formula	system	theory	remark	electromechanical coupling kt² [%]
scandium-doped wurtzite AlN (25% of cation sites)	(0001) film, in-plane biaxial strain +2%, a single quasi-random Al₃₆Sc₁₂N₄₈ configuration	DFT-r2SCAN	the same calculation in r2SCAN+rVV10 missed its lab check	24.5